Calculated properties

r2SCAN meta-GGA predicts that an In atom (bonded to 5 O at 2.12 to 2.19 Å) in InGaZnO4 quenched into the amorphous state at 270 K ps⁻¹ (quenched structure 1, no defects) (remark: such values missed their lab check, which had only other elements; a learned potential made the glass; the sign means little, as η is near 1) has a ¹¹⁵In quadrupolar coupling constant C_Q of -172 MHz and an asymmetry parameter of the nuclear quadrupole interaction of 0.92.